Task: estimate the HISS result for a normal near-interface Si-Si bond with O introduced at the site in model 2 of the SiO2/Si(001) stack (1.9 Å from interface 1 on the Si side) (remark: one site in one model; not checked against measurements).
Answer: energy change on passivation, with atoms exchanged with O2 molecules and the Fermi level at the centre of the silicon band gap (negative if energy is released) -4.90 eV and passivation energy ΔE_pass with H2O as precursor and H2 as by-product (negative = exothermic), EF at midgap of Si -2.14 eV